{"formula": "m-zirconia", "case": "substitutional nitrogen impurity at the oxygen site (N_O), 3-fold Zr-coordinated O site, mean distance 2.09 Å, total magnetic moment 0 μB for q = +1 and 1 μB for q = 0", "xc": "HSE06 hybrid DFT", "remark": "one charge is never the lowest (negative U); a lower electronic state was found; from an extrapolated curve; such values missed their lab check", "relaxation energy (charge 0, from the geometry of charge +1) [eV]": 3.73}